Computed values

Within LAK on r2SCAN geometries, MgZnO2, Pmc2₁ phase, with 6.25% of Zn replaced by Ce (1.3 × 10^21 cm^-3) (chemically ordered alloy, periodic neutral impurities, r2SCAN lattice of the undoped host, spin-orbit coupling neglected) (remark: not checked against measurements) is found to have a mean energy of the lowest majority-spin Ce f level in the conduction band (above the valence band edge) of 3.23 eV, a bottom of the lowest majority-spin Ce f level in the conduction band (above the valence band edge) of 3.23 eV, a top of the lowest majority-spin Ce f level in the conduction band (above the valence band edge) of 3.24 eV, a filling of the lowest majority-spin Ce f level in the conduction band of 100 % and a share on Ce of the lowest majority-spin Ce f level in the conduction band of 99 %.